Calculated properties

[DD-RSH-CAM] Al7BN8 (Cm, no. 8), calcium at the boron position (CaB), an ordered alloy (remark: this method missed its lab check): transition level ε(+/0) measured from the VBM = 0.75 eV, transition level ε(+/0) measured down from the CBM = 5.15 eV, transition level ε(0/−) measured from the VBM = 1.12 eV, transition level ε(0/−) measured down from the CBM = 4.78 eV